{"compound": "CaP3", "space_group": "P-1, no. 2", "method": "r2SCAN", "cell volume per atom [A^3/atom]": 20.3}
{"compound": "SrGeTeO6", "space_group": "P312, no. 149", "method": "HSE06", "theoretical minimum direct band gap [eV]": 5.38}
{"compound": "wurtzite MgTe", "experimental value": "band gap 3.49 eV (β, wurtzite, direct)", "method": "PBE", "theoretical energy band gap [eV]": 2.36}
{"compound": "OsPTe", "space_group": "P21/c", "method": "r2SCAN", "cell volume per atom [A^3/atom]": 18.8}
{"compound": "Li5Tl3Br12", "space_group": "P-1, no. 2", "method": "r2SCAN+rVV10", "crystal density [g/cc]": 5.04, "decomposition energy (negative if stable) [meV per atom]": 33, "cohesive energy Ec [eV/atom]": 2.81}
{"compound": "Ga2SeS2", "space_group": "Imm2, no. 44", "method": "a fit to the RPA's screening (on r2SCAN's bands)", "inverse range of the dielectric screening [Å⁻¹]": 1.24}
{"compound": "CaBePCl", "space_group": "P-3m1", "method": "r2SCAN+rVV10", "ΔHf [eV/atom]": -1.56}
{"compound": "CaNi(CN)2", "space_group": "R-3m", "method": "r2SCAN+rVV10", "ΔHf [eV/atom]": -0.27}
{"compound": "Cs4SnF6", "space_group": "Imm2, no. 44", "method": "rVV10", "crystal density [g/cc]": 4.47}
{"compound": "HfTaO4", "space_group": "C2/m, no. 12", "method": "r2SCANh", "theoretical minimum direct band gap [eV]": 1.46, "crystal density [g/cc]": 9.71, "decomposition energy (negative if stable) [meV per atom]": 86}
{"compound": "Ba2TiO4", "space_group": "Fmm2, no. 42", "method": "HSE06", "theoretical energy band gap [eV]": 3.63}
{"compound": "BiCrTeO6", "space_group": "P312, no. 149", "method": "r2SCAN", "cell volume per atom [A^3/atom]": 12.8}
{"compound": "KLaTe2", "space_group": "P6_3/mmc, no. 194", "method": "PBE", "net magnetization [μ_B/atom]": 0.00}
{"compound": "NaBaH3", "space_group": "Imma, no. 74", "method": "r2SCAN", "incompressibility [GPa]": 23}
{"compound": "Sr4Fe4O11", "space_group": "Cmmm", "method": "r2SCAN", "crystal density [g/cc]": 5.50, "decomposition energy (negative if stable) [meV per atom]": 26, "cohesive energy Ec [eV/atom]": 5.33, "density of states at the Fermi energy [per eV per atom]": 0.10}
{"compound": "Tl2CrO4", "space_group": "C2/m, no. 12", "experimental value": "Tl2CrO4 (Pnma): formation enthalpy -225.8 kcal/mol (298 K)", "method": "PBE", "ΔHf [eV/atom]": -1.49}
{"compound": "layered perovskite Sr2TiO4", "experimental value": "density 4.7 g/cm³", "method": "r2SCANh", "theoretical minimum direct band gap [eV]": 3.46, "crystal density [g/cc]": 5.05, "decomposition energy (negative if stable) [meV per atom]": -11}
{"compound": "BaCo2Se3", "space_group": "Cmcm, no. 63", "method": "r2SCAN+rVV10", "cell volume per atom [A^3/atom]": 24.3}
{"compound": "LiMn2Ge", "space_group": "P4/mmm, no. 123", "method": "r2SCAN", "cell volume per atom [A^3/atom]": 14.4}
{"compound": "MnF3", "space_group": "Pnma, no. 62", "experimental value": "MnF3 (triclinic, distorted rhombohedral, P-1): density 3.66 g/cm³ (powder, X-ray diffraction)", "method": "r2SCAN+U", "crystal density [g/cc]": 3.56, "decomposition energy (negative if stable) [meV per atom]": -73}
{"compound": "Pd4Sn7Bi", "space_group": "C2/c", "method": "r2SCAN", "crystal density [g/cc]": 9.06, "decomposition energy (negative if stable) [meV per atom]": 47, "cohesive energy Ec [eV/atom]": 3.75, "density of states at the Fermi energy [per eV per atom]": 0.33}
{"compound": "La2Se3", "space_group": "P-3m1, no. 164", "experimental value": "La2Se3 (I-43d): band gap 2.3 eV", "method": "HSE06", "theoretical energy band gap [eV]": 2.53}
{"compound": "Na2PtC2", "space_group": "P-3m1, no. 164", "method": "r2SCAN+rVV10", "incompressibility [GPa]": 58}
{"compound": "Bi2Ta3Te5", "space_group": "I-43m", "method": "r2SCAN+rVV10", "net magnetization [μ_B/atom]": 0.00}
{"compound": "Rb2NaAu3Bi2", "space_group": "P2_1/m, no. 11", "method": "r2SCAN+rVV10", "net magnetization [μ_B/atom]": 0.00}
{"compound": "ErMnC2", "space_group": "Pnma, no. 62", "method": "a learned potential, on a structure that the potential relaxed and DFT didn't", "equilibrium volume V0 from ML force field relaxation only (no DFT relaxation) [A^3/atom]": 11.41, "MLIP formation energy (MLIP-relaxed structure, no DFT relaxation) [eV/atom]": -0.135, "ΔE_MLIP vs. competing phases (MLIP-relaxed, not DFT-relaxed) [meV per atom]": 216}
{"compound": "RbCaSb", "space_group": "P4/nmm, no. 129", "method": "r2SCAN", "crystal density [g/cc]": 3.33, "decomposition energy (negative if stable) [meV per atom]": -109, "cohesive energy Ec [eV/atom]": 2.79}
{"compound": "cubic CsPbCl3", "space_group": "Pm-3m", "experimental value": "bulk modulus 20.5 GPa (cubic perovskite, 323 K, adiabatic, from single-crystal constants, pulse ultrasonic elastic constants)", "method": "r2SCAN+rVV10", "incompressibility [GPa]": 27}
{"compound": "AgAuS", "space_group": "Cc, no. 9", "method": "r2SCAN+rVV10", "ΔHf [eV/atom]": -0.12}
{"compound": "Sc3Ni3In4", "space_group": "Im-3m, no. 229", "method": "r2SCAN", "ΔHf [eV/atom]": -0.35}
{"compound": "SrPdF4", "space_group": "I4/mcm, no. 140", "method": "r2SCAN+rVV10", "ΔHf [eV/atom]": -2.86}
{"compound": "Cu4AsO8", "space_group": "R3m", "method": "r2SCAN", "cell volume per atom [A^3/atom]": 10.7}